First-principles data

According to HSE06, orthorhombic ordered Mg0.5Zn1.5Pt (Cmmm) has a volume of 16.4 Å³/atom.